Computed values

[rev-vdW-DF2] reaction MoHCp(CO)3* → MoCp(CO)3* + H* on Mo(110) (remark: it probably has a faster way to split): Mo-H distance in the transition state (breaking bond) = 2.08 Å, magnitude of the transition state's imaginary frequency (rigid slab) = 382 cm-1, net Bader charge on the adsorbate in the transition state = -2.78 e, zero-point correction to the forward barrier = -0.04 eV